AlBN2 (space group P3m1), ε_biax = -1% in the (0001) plane; PBEsol; ΔE vs. the undeformed cell: 3.220 meV atom⁻¹; average in-plane normal stress (+ tensile, − compressive): -6.162 GPa
TiSi2O6 (space group C2), +1% biaxial strain in the (100) plane; PBEsol; a-axis lattice constant: 9.376 Å; b-axis length: 5.014 Å; c: 5.744 Å; mass density: 2.461 g/cm^3; avg. NN distance rNN: 1.647 Å; shortest O–neighbor distance in the first coordination shell: 1.626 Å
HfTi2W3N6 (space group P3m1), -2% biaxial strain in the (0001) plane; r²SCAN; a-axis lattice constant: 2.832 Å; c: 17.16 Å; mass density: 12.68 g/cm^3; avg. NN distance rNN: 2.157 Å; shortest W–neighbor distance in the first coordination shell: 2.170 Å; first-shell W bond distance (max.): 2.196 Å
PbCl2 (lead dichloride), 2D slab, ε_biax = +4.5% in plane; PBEsol; avg. NN distance rNN: 2.924 Å; height difference Δz between the highest and lowest atoms: 2.721 Å; shortest Pb–neighbor distance in the first coordination shell: 2.924 Å; first-shell Pb bond distance (max.): 2.924 Å
chalcopyrite cadmium germanium diarsenide; optB88-vdW; E_form: -0.09 eV atom⁻¹ [expt.: formation enthalpy = -64.8 kJ/mol, or -0.168 eV/atom]
Al2NP (space group P3m1); r²SCAN; a-axis lattice constant: 3.463 Å; c: 5.754 Å; mass density: 2.749 g/cm^3; avg. NN distance rNN: 2.022 Å
stannite-type CuZn2GaS4, uniaxial strain ε = -0.75% along [001]; LDA; calculated smallest valence-to-conduction band gap at the same k-point: 1.231 eV
rock salt ytterbium(II) oxide; r²SCAN (remark: without LO-TO splitting); highest Γ-point phonon frequency: 290 cm^-1